Simulation summary

[PBEsol on r2SCAN+rVV10 geometries] m-Hf0.5Zr0.5O2 (111) slab in vacuum (P21/c, 5 cation layers), alternating Hf and Zr planes, 6 H2O adsorbed per 49 Å² cell on each surface (remark: not checked against measurements): energy with respect to the bulk monoclinic (P21/c) phase and isolated H2O at 0 K = -226.8 meV per cation
[PBEsol on r2SCAN+rVV10 geometries] a free-standing (-111) film of 5 cation layers cut from monoclinic (P21/c) HfO2, with 4 H2O taken up on each face per 44 Å² cell (remark: not checked against measurements): energy with respect to the bulk monoclinic (P21/c) phase and isolated H2O at 0 K = -141.1 meV per cation
[PBEsol on r2SCAN+rVV10 geometries] m-ZrO2 (-111) slab in vacuum (P21/c, 5 cation layers), with 4 adsorbed H2O per face in a 44 Å² surface unit cell (remark: not checked against measurements): energy with respect to the bulk monoclinic (P21/c) phase and isolated H2O at 0 K = -137.5 meV per cation